ZrRhPdIn (space group F-43m, no. 216) was studied in r²SCAN, where its colour CIELAB (L*) equals 72, its colour CIELAB (a*) equals -1, its colour CIELAB (b*) equals -5 and its colour CIELAB (C*) equals 5.
Within r²SCAN+rVV10, BaAgBi3 (space group Pmn21, no. 31) is found to have a colour CIELAB (L*) of 78, a colour CIELAB (a*) of 0.00, a colour CIELAB (b*) of 4 and a colour CIELAB (C*) of 4.
Within r²SCAN, ScMg5Pd6 (space group P2/m, no. 10) is found to have a colour CIELAB (L*) of 82, a colour CIELAB (a*) of 0.00, a colour CIELAB (b*) of 9 and a colour CIELAB (C*) of 9.
Within r²SCAN, Pt3Cu2 (space group P-3m1) is found to have a colour CIELAB (L*) of 85, a colour CIELAB (a*) of 1, a colour CIELAB (b*) of 5 and a colour CIELAB (C*) of 5.